Simulation summary

hydrogen interstitial defect in amorphous In-Ga-Zn oxide of metal composition In:Ga:Zn = 1:4:1 (averaged over samples) was studied in HSE06 (relaxed in HSE06) + transition-state theory with r2SCAN prefactors (remark: a learned potential made the glass; the activation energy is too high, to judge by measurements), where its log₁₀ D_eff (cm² s⁻¹) at 100 °C, accounting for trapping in charge state -1, with the Fermi level at the conduction-band minimum equals -19.7 and its log₁₀ D_eff (cm² s⁻¹) at 200 °C, accounting for trapping in charge state -1, with the Fermi level at the conduction-band minimum equals -15.8.
Within HSE06 + transition-state theory with r2SCAN prefactors, H_i defect in amorphous In-Ti oxide, cation ratio In:Ti = 5:1 (structure 3, 155 atoms per cell) (remark: a learned potential made the glass; the activation energy is too high, to judge by measurements on In-Ga-Zn oxides) is found to have a log D (base 10, D in cm²/s) for the +1 charge state at 100 °C of -19.2, a log D (base 10, D in cm²/s) for the +1 charge state at 200 °C of -15.5, a log D (base 10, D in cm²/s) for the +1 charge state at 300 °C of -13.1 and a log D (base 10, D in cm²/s) for the +1 charge state at 400 °C of -11.5.